DFT results

rhombohedral Nb₂Ni₃Co [No. 166], under 10 GPa by PBEsol => average volume per atom 12 Å³ per atom
tetragonal MgHg₄STe₄ [No. 119], +1.5% equibiaxial strain in (001) by HSE06 => computed lowest direct bandgap 0.520 eV, E_strained − E_unstrained 1.949 meV atom⁻¹, average in-plane normal stress (+ tensile, − compressive) 0.625 GPa
tetragonal CuGaI₄ [No. 82], under 1.5 GPa by r2SCAN => computed bandgap energy 1.9 eV
tetragonal YZrZn₂ [No. 123] by BLYP => average volume per atom 21 Å³ per atom